Calculated properties

An O atom (neighbours Ga at 1.83 Å (which has 3 O), Ga at 1.86 Å (4 O), In at 2.31 Å (6 O); 2.58 Å from the defect) at an O vacancy holding one H (charge -1; as H on metal; the missing O was bonded to 1 In and 2 Ga; nearest metals Ga at 1.7 Å, In at 2.0 Å, Ga at 3.0 Å, Ga at 3.5 Å and Ga at 3.5 Å) in amorphous In-Ga oxide (In:Ga = 1:1) was studied in r2SCAN (remark: such values missed their lab check; a learned potential made the glass; it may ionize in a larger cell; metals trap two of the electrons, and in HSE06 such forms are almost never as stable as charge +1; includes a lasting rearrangement of the glass), where its NQCC C_Q for ¹⁷O equals 5.05 MHz and its EFG asymmetry parameter η equals 0.38.

An O atom (bonded to 2 In and 1 Ga; 2.89 Å from the defect) at an O vacancy holding two H (charge +2; as one H on metal and a hydroxyl; the missing O was bonded to 3 Ga; nearest metals Ga at 1.8 Å, Ga at 2.3 Å, Ga at 2.7 Å, Ga at 3.0 Å and Ga at 3.0 Å) in amorphous indium gallium oxide with an atomic In:Ga ratio of 1:2 was studied in LAK on r2SCAN geometries (remark: such values missed their lab check; a learned potential made the glass; the sign means little, as η is near 1), where its NQCC C_Q for ¹⁷O equals 4.18 MHz.

An O atom (bonded to 1 In and 2 Ga at 1.81 to 2.05 Å) in amorphous In-Ga oxide (In:Ga = 1:5) (defect-free, quenched sample 4) was studied in LAK on r2SCAN geometries (remark: such values missed their lab check; a learned potential made the glass), where its NQCC C_Q for ¹⁷O equals 5.74 MHz.

Within r2SCAN with semicore states, an O atom (bonded to 2 In and 2 Zn at 2.04 to 2.24 Å) in amorphous indium zinc oxide with an atomic In:Zn ratio of 2:1 (quenched, defect-free, sample ID 7) (remark: such values missed their lab check; a learned potential made the glass) is found to have a NQCC C_Q for ¹⁷O of 1.81 MHz.

An O atom (bonded to 1 In and 2 Ga; 2.57 Å from the defect) at interstitial H (charge -1; as H on metal; nearest metals Ga at 1.7 Å, Zn at 1.7 Å, Ga at 2.4 Å, In at 2.9 Å and In at 2.9 Å) in amorphous InGaZnO_x (In/Ga/Zn molar ratio 3/2/1) was studied in HSE06 on r2SCAN geometries (remark: such values missed their lab check; a learned potential made the glass; usually not the lowest form at this charge), where its NQCC C_Q for ¹⁷O equals 4.29 MHz.

Within LAK on r2SCAN geometries, an O atom (bonded to 1 In and 2 Ga at 1.85 to 2.13 Å) in amorphous InGaZnO_x (In/Ga/Zn molar ratio 2/3/1) (quenched, defect-free, sample ID 8) (remark: such values missed their lab check; a learned potential made the glass) is found to have a NQCC C_Q for ¹⁷O of 4.87 MHz.

Within r2SCAN with semicore states, an O atom (bonded to 2 In and 2 Ga at 1.88 to 2.59 Å) in amorphous In-Ga-Zn oxide (In:Ga:Zn = 1:2:1) (defect-free, quenched sample 8) (remark: such values missed their lab check; a learned potential made the glass; the sign means little, as η is near 1) is found to have a NQCC C_Q for ¹⁷O of 3.34 MHz.

An O atom (bonded to 2 Ga and 1 Zn; 3.42 Å from the defect) at interstitial H (charge -1; as a hydroxyl; nearest metals Zn at 2.3 Å, Zn at 2.4 Å, Zn at 2.5 Å, Ga at 2.5 Å and Zn at 2.7 Å) in amorphous gallium zinc oxide with an atomic Ga:Zn ratio of 1:5 was studied in LAK on r2SCAN geometries (remark: such values missed their lab check; a learned potential made the glass; metals trap two of the electrons, and in HSE06 such forms are almost never as stable as charge +1; includes a lasting rearrangement of the glass), where its NQCC C_Q for ¹⁷O equals 5.31 MHz.

Within LAK on r2SCAN geometries, an O atom (bonded to 2 Ga and 1 Zn; 2.99 Å from the defect) at interstitial H (charge +1; as a hydroxyl; nearest metals Zn at 2.4 Å, Zn at 2.4 Å, Zn at 2.4 Å, Zn at 2.7 Å and Ga at 2.7 Å) in amorphous gallium zinc oxide with an atomic Ga:Zn ratio of 1:1 (remark: such values missed their lab check; a learned potential made the glass) is found to have a NQCC C_Q for ¹⁷O of 3.07 MHz.

An O atom (bonded to 1 In and 2 Ga; 3.49 Å from the defect) at an O vacancy (charge +2; the missing O was bonded to 3 Ga; nearest metals Ga at 1.9 Å, Ga at 2.1 Å, Ga at 2.4 Å, Ga at 3.3 Å and Ga at 3.3 Å) in amorphous In-Ga-Zn oxide (In:Ga:Zn = 1:3:2) was studied in LAK on r2SCAN geometries (remark: such values missed their lab check; a learned potential made the glass; includes a lasting rearrangement of the glass), where its NQCC C_Q for ¹⁷O equals 3.55 MHz.

Within LAK on r2SCAN geometries, an O atom (bonded to 2 Ga and 1 Zn at 1.84 to 1.96 Å) in amorphous gallium zinc oxide with an atomic Ga:Zn ratio of 2:1 (quenched, defect-free, sample ID 5) (remark: such values missed their lab check; a learned potential made the glass) is found to have a NQCC C_Q for ¹⁷O of 4.86 MHz.

An O atom (bonded to 2 Ga and 1 Zn; 2.86 Å from the defect) at an O vacancy holding one H (charge -1; as H on metal; the missing O was bonded to 1 Ga and 2 Zn; nearest metals Zn at 1.3 Å, Zn at 2.0 Å, Ga at 2.7 Å, Ga at 3.2 Å and Ga at 3.4 Å) in amorphous gallium zinc oxide with an atomic Ga:Zn ratio of 1:2 was studied in LAK on r2SCAN geometries (remark: such values missed their lab check; a learned potential made the glass; metals trap two of the electrons, and in HSE06 such forms are almost never as stable as charge +1), where its NQCC C_Q for ¹⁷O equals 5.40 MHz.

An O atom (bonded to 3 Ga at 1.83 to 1.88 Å) in amorphous gallium zinc oxide with an atomic Ga:Zn ratio of 5:1 (quenched, defect-free, sample ID 4) was studied in LAK on r2SCAN geometries (remark: such values missed their lab check; a learned potential made the glass), where its NQCC C_Q for ¹⁷O equals 5.06 MHz.

An O atom (bonded to 3 In and 1 Zn; 3.72 Å from the defect) at interstitial H (charge -1; as a hydroxyl; nearest metals Zn at 2.4 Å, Zn at 2.4 Å, Zn at 2.5 Å, In at 2.5 Å and In at 3.1 Å) in amorphous indium zinc oxide with an atomic In:Zn ratio of 5:1 was studied in HSE06 on r2SCAN geometries (remark: such values missed their lab check; a learned potential made the glass; metals trap two of the electrons, and in HSE06 such forms are almost never as stable as charge +1; includes a lasting rearrangement of the glass), where its NQCC C_Q for ¹⁷O equals 2.16 MHz.

Within HSE06 on r2SCAN geometries, an O atom (bonded to 4 In; 3.40 Å from the defect) at an O vacancy (charge +2; the missing O was bonded to 4 In; nearest metals In at 2.4 Å, In at 2.4 Å, In at 2.4 Å, In at 2.5 Å and In at 3.1 Å) in amorphous In2O3 (remark: such values missed their lab check; a learned potential made the glass) is found to have a NQCC C_Q for ¹⁷O of -1.30 MHz.

An O atom (bonded to 2 In, 1 Ga and 1 Zn; 3.87 Å from the defect) at interstitial H (charge -1; as H on metal; nearest metals In at 1.9 Å, In at 2.5 Å, In at 2.5 Å, Zn at 2.5 Å and Ga at 2.7 Å) in amorphous InGaZnO_x (In/Ga/Zn molar ratio 2/1/3) was studied in LAK on r2SCAN geometries (remark: such values missed their lab check; a learned potential made the glass; usually not the lowest form at this charge), where its NQCC C_Q for ¹⁷O equals 3.14 MHz.

Within HSE06 on r2SCAN geometries, an O atom (bonded to 3 In; 3.03 Å from the defect) at an O vacancy (charge 0; the missing O was bonded to 4 In; nearest metals In at 1.9 Å, In at 2.2 Å, In at 2.3 Å, In at 2.7 Å and In at 3.9 Å) in amorphous InGaZnO_x (In/Ga/Zn molar ratio 4/1/1) (remark: such values missed their lab check; a learned potential made the glass) is found to have a NQCC C_Q for ¹⁷O of 5.58 MHz.

An O atom (bonded to 2 Ga and 1 Zn; 3.42 Å from the defect) at an O vacancy (charge +2; the missing O was bonded to 1 In, 2 Ga and 1 Zn; nearest metals Ga at 1.9 Å, Zn at 2.2 Å, In at 2.3 Å, Ga at 2.4 Å and Ga at 3.5 Å) in amorphous In-Ga-Zn oxide (In:Ga:Zn = 1:4:1) was studied in HSE06 on r2SCAN geometries (remark: such values missed their lab check; a learned potential made the glass; includes a lasting rearrangement of the glass), where its NQCC C_Q for ¹⁷O equals 3.98 MHz.

Within LAK on r2SCAN geometries, an O atom (bonded to 2 In and 2 Zn; 3.56 Å from the defect) at an O vacancy (charge 0; the missing O was bonded to 3 In and 1 Zn; nearest metals Zn at 1.7 Å, In at 2.0 Å, In at 2.2 Å, In at 2.8 Å and Zn at 3.0 Å) in amorphous InGaZnO_x (In/Ga/Zn molar ratio 5/1/3) (remark: such values missed their lab check; a learned potential made the glass; it may ionize in a larger cell) is found to have a NQCC C_Q for ¹⁷O of 2.28 MHz.

Within LAK on r2SCAN geometries, an O atom (bonded to 3 Zn; 2.93 Å from the defect) at an O vacancy holding one H (charge +1; as H on metal; the missing O was bonded to 4 Zn; nearest metals Zn at 2.0 Å, Zn at 2.0 Å, Zn at 2.9 Å, Zn at 2.9 Å and Zn at 3.3 Å) in amorphous In-Ga-Zn oxide (In:Ga:Zn = 1:3:6) (remark: such values missed their lab check; a learned potential made the glass) is found to have a NQCC C_Q for ¹⁷O of 2.22 MHz.

Within LAK on r2SCAN geometries, an O atom (bonded to 1 In and 2 Ga; 2.80 Å from the defect) at an O vacancy holding one H (charge -1; as H on metal; the missing O was bonded to 1 In and 2 Ga; nearest metals Ga at 1.9 Å, Ga at 2.0 Å, In at 2.3 Å, In at 3.0 Å and Zn at 3.5 Å) in amorphous In-Ga-Zn oxide (In:Ga:Zn = 2:1:1) (remark: such values missed their lab check; a learned potential made the glass; it may ionize in a larger cell; metals trap two of the electrons, and in HSE06 such forms are almost never as stable as charge +1) is found to have a NQCC C_Q for ¹⁷O of -3.66 MHz.

Within LAK on r2SCAN geometries, an O atom (bonded to 2 In and 2 Zn; 3.69 Å from the defect) at an O vacancy (charge +2; the missing O was bonded to 1 In, 2 Ga and 1 Zn; nearest metals Zn at 2.2 Å, Ga at 2.3 Å, Ga at 2.4 Å, In at 2.5 Å and Zn at 3.4 Å) in amorphous InGaZnO_x (In/Ga/Zn molar ratio 3/1/2) (remark: such values missed their lab check; a learned potential made the glass) is found to have a NQCC C_Q for ¹⁷O of -2.74 MHz.

An O atom (bonded to 4 Zn; 1.99 Å from the defect) at interstitial H (charge -1; as a hydroxyl; nearest metals Zn at 2.6 Å, Zn at 2.6 Å, In at 2.7 Å, In at 2.7 Å and Zn at 3.0 Å) in amorphous In-Zn oxide (In:Zn = 1:1) was studied in LAK on r2SCAN geometries (remark: such values missed their lab check; a learned potential made the glass; it may ionize in a larger cell; metals trap two of the electrons, and in HSE06 such forms are almost never as stable as charge +1; includes a lasting rearrangement of the glass), where its NQCC C_Q for ¹⁷O equals -1.97 MHz.

An O atom (bonded to 2 In and 2 Zn at 1.96 to 2.29 Å) in amorphous InGaZnO_x (In/Ga/Zn molar ratio 5/1/6) (quenched, defect-free, sample ID 6) was studied in LAK on r2SCAN geometries (remark: such values missed their lab check; a learned potential made the glass), where its NQCC C_Q for ¹⁷O equals -2.20 MHz.

Within LAK on r2SCAN geometries, an O atom (bonded to 1 In and 2 Ga at 1.84 to 2.13 Å) in amorphous indium gallium oxide with an atomic In:Ga ratio of 2:1 (quenched, defect-free, sample ID 5) (remark: such values missed their lab check; a learned potential made the glass) is found to have a NQCC C_Q for ¹⁷O of 5.32 MHz.

Within LAK on r2SCAN geometries, an O atom (bonded to 2 In and 2 Zn; 3.31 Å from the defect) at an O vacancy holding two H (charge +2; as one H on metal and a hydroxyl; the missing O was bonded to 2 In and 2 Zn; nearest metals In at 1.9 Å, Zn at 2.1 Å, Zn at 2.2 Å, Ga at 3.1 Å and In at 3.2 Å) in amorphous InGaZnO_x (In/Ga/Zn molar ratio 1/1/4) (remark: such values missed their lab check; a learned potential made the glass) is found to have a NQCC C_Q for ¹⁷O of -2.02 MHz.

Within LAK on r2SCAN geometries, an O atom (bonded to 3 In and 1 Ga; 3.64 Å from the defect) at interstitial H (charge -1; as H on metal; nearest metals In at 2.0 Å, In at 2.1 Å, In at 2.1 Å, In at 2.4 Å and In at 4.0 Å) in amorphous In-Ga oxide (In:Ga = 3:1) (remark: such values missed their lab check; a learned potential made the glass; usually not the lowest form at this charge) is found to have a NQCC C_Q for ¹⁷O of -1.88 MHz.

An O atom (bonded to 3 Ga; 2.66 Å from the defect) at an O vacancy (charge 0; the missing O was bonded to 3 Ga; nearest metals Ga at 1.7 Å, Ga at 1.7 Å, Ga at 2.1 Å, Ga at 3.1 Å and Ga at 3.2 Å) in a-Ga$_{2}$O$_{3}$ was studied in r2SCAN (remark: such values missed their lab check; a learned potential made the glass; the sign means little, as η is near 1), where its NQCC C_Q for ¹⁷O equals 4.78 MHz and its EFG asymmetry parameter η equals 0.90.

Within r2SCAN, an O atom (bonded to 2 In and 2 Zn; 3.83 Å from the defect) at an O vacancy holding one H (charge -1; as H on metal; the missing O was bonded to 4 Zn; nearest metals Zn at 1.7 Å, Zn at 1.8 Å, Zn at 1.9 Å, Zn at 2.1 Å and Zn at 3.2 Å) in amorphous indium zinc oxide with an atomic In:Zn ratio of 1:5 (remark: such values missed their lab check; a learned potential made the glass; it may ionize in a larger cell; metals trap two of the electrons, and in HSE06 such forms are almost never as stable as charge +1) is found to have a NQCC C_Q for ¹⁷O of 2.60 MHz and an EFG asymmetry parameter η of 0.52.

Within r2SCAN, an O atom (bonded to 2 In, 1 Ga and 1 Zn; 2.91 Å from the defect) at an O vacancy holding one H (charge -1; as H on metal; the missing O was bonded to 2 In and 1 Ga; nearest metals In at 1.6 Å, In at 2.1 Å, Ga at 2.4 Å, Zn at 3.6 Å and In at 3.9 Å) in amorphous InGaZnO_x (In/Ga/Zn molar ratio 10/1/1) (remark: such values missed their lab check; a learned potential made the glass; it may ionize in a larger cell; metals trap two of the electrons, and in HSE06 such forms are almost never as stable as charge +1) is found to have a NQCC C_Q for ¹⁷O of 1.86 MHz and an EFG asymmetry parameter η of 0.47.